Within vdW-DF2, iPrOH adsorbed on Mo(110), with half a layer of O in threefold hollows (2×1) (not dissociated, surface concentration 0.89E14 cm-2) is found to have a shortest O-Mo bond length between adsorbate and surface of 2.46 angstrom.